r2SCAN+rVV10 gives a vacuum-separated Hf$_{0.5}$Zr$_{0.5}$O$_2$ (211) slab containing 5 cation planes and constructed from the antipolar orthorhombic structure (space group Pbca) (indexed on a 10.0 × 5.2 × 5.1 Å cell, Hf and Zr in alternate planes, in-plane lattice relaxed, with areas as cut, bare) (remark: not checked against measurements; the k-mesh can miss a band edge) an ionisation energy I measured to the upper of the slab's two vacuum levels of 7.16 eV, an ionization potential (IP) at the face with the lower vacuum level of 7.11 eV, an electron affinity (E$_{vac}$ − E$_C$), higher-E$_{vac}$ face of 3.08 eV, a depth of the conduction band minimum below the lower of the two surface vacuum levels of 3.02 eV and a calculated band gap E$_g$ (counting any surface states) of 4.09 eV.
HSE06 on r2SCAN+rVV10 geometries predicts that a free-standing (001) film of 6 cation layers cut from tetragonal (P42/nmc) HfO2 (indexed on a 3.6 × 3.6 × 5.2 Å cell, with 4 H2O taken up on each face per 25 Å² cell) (remark: this method missed its lab check; it may have no barrier to the lower form; some molecules are loosely bound and turn easily; sensitive to the arrangement of H; only metastable; the k-mesh can miss a band edge) has a bulk-referenced ionization potential (average of the two surfaces) of 8.29 eV.